We ran optB88-vdW on CoSiV(11-20) (P63mc) (7.7 Å thick film) and found that its work function is 4.7 eV.
We ran DFT (r2SCAN) on Au8InSn2(1 0 0) (C2/m) (14.7 Å thick film) and found that its work function is 4.5 eV.
We ran hybrid DFT (HSE06) on Hf2MgPt4Zn(10-10) (R-3m) (6.5 Å thick film) and found that its work function is 3.9 eV.
When a (11-20) surface slab of BaLa3 (around 11 angstroms thick, outermost barium swapped out for strontium) is calculated with DFT (PBEsol), the work function is 2.8 eV.
When the (001) surface of Ti3MoPt (Cmcm) (8.8 Å film) is calculated with hybrid DFT (HSE06), the work function is 4.5 eV.
We ran r2SCAN+D3(BJ) on Si4TiZr(1 0 0) (Pmma) (3.6 Å thick film) and found that its work function is 4.3 eV.
We ran HSE12s on La2Sr(10-10) (P-3m1) (16.4 Å thick film) and found that its work function is 2.6 eV.
When Ga4Rh(0 0 1) (P-421c) (6.5 Å thick film) is calculated with DFT (PBEsol), the work function is 4.5 eV.
When Cr3Ge2V3(10-10) (R32) (9.4 Å thick film) is calculated with DFT (LDA), the work function is 4.3 eV.
When a (001) surface slab of Ir2Ni (film thickness ~12 Å, {110}-oriented with respect to the parent cubic axes) is calculated with DFT (r2SCAN), the work function is 4.6 eV.
We ran DFT (r2SCAN) on OSc2Zr(11-20) (P63/mmc) (7.9 Å thick film) and found that its work function is 3.2 eV.
We ran vdW-DF-cx+SOC on CaCo2Sn2(1 0 0) (I4/mmm) (6.3 Å thick film) (remark: doubtful) and found that its work function is 3.8 eV.
When the (10-10) surface of YbCuBi (P63mc) (15.9 Å film) is calculated with DFT (PBEsol), the work function is 4.2 eV.
When Ag4Zn5(1 0 0) (I4/mmm) (12.4 Å thick film) is calculated with DFT (LDA), the work function is 4.0 eV.
We ran DFT (PBEsol) on Cs2SiZn(0 1 0) (Cmcm) (15.5 Å thick film) and found that its work function is 2.2 eV.
We ran rMS-RPBEl on Fe2GaTi3(1 1 0) (P4/mmm) (4.1 Å thick film) and found that its work function is 4.0 eV.
When the (11-20) surface of W2RuNi2Si4 (P3m1) (3.9 Å film) is calculated with DFT (PBEsol), the work function is 4.7 eV.
We ran hybrid DFT (HSE06) on Fe3Ni2Pt4(1 0 0) (C2/m) (3.9 Å thick film) (remark: doubtful: the cells may be in different spin or electronic states, so their differences needn't come from the stated change) and found that its work function is 4.1 eV.
We ran HISS on a (110) surface slab of AlNbRh2 (around 8 angstroms thick, outermost aluminum swapped out for gallium) and found that its work function is 4.5 eV.
We ran N12 on BaMg2(10-10) (P63/mmc) (17.0 Å thick film) and found that its work function is 2.1 eV.
When a (101) surface slab of AuCa4Pt (slab thickness ca. 12 Å, Miller indices {111} in the underlying cubic lattice, Sr substitution at the outermost Ca positions) is calculated with hybrid DFT (HSE06), the work function is 2.5 eV.
We ran hybrid DFT (HSE06) on Fe2Ir(0 0 1) (Cmcm) (8.0 Å thick film) (remark: not the ground state; doubtful) and found that its work function is 4.8 eV.
We ran SOGGA on a (10-10) surface slab of CoGeTi (film thickness ~10 Å, plane indexed on the ordered lattice) and found that its work function is 4.7 eV.
When Au2CaMg4(0 0 1) (P42/mnm) (6.7 Å thick film) is calculated with v2-sregTM, the work function is 3.6 eV.